Calculated properties

At the r2SCAN level, LaCoBC (Cc) shows a volume of 14.2 Å³ per atom.

At the MACE-MPA-0 (machine-learned potential) level, BaAg2SnTe2SSe (P1) shows a volume of 31.3 Å³ per atom.

According to MACE-MPA-0 (machine-learned potential), Hg₃ZnSe₂Te₂ (R3m) has a volume of 32.2 Å³ per atom.

At the r2SCAN level, Cr2CoGe (F-43m) (remark: doubtful) shows a volume of 12.9 Å³ per atom.

According to MACE-MPA-0 (machine-learned potential), La2Ni3PdAu3 (Cm) has a volume of 18.5 Å³ per atom.

According to PBEsol, RbLi₂SbBr₆ (R3̄) has a volume of 33.4 Å³ per atom.

At the PET-OMat-S (machine-learned potential) level, RuNi₂Cu₂Al₅ (P4/mmm) shows a volume of 12.9 Å³ per atom.

According to PBEsol, ordered PbS₀.₂Se₀.₈ (Immm) has a volume of 27.9 Å³ per atom.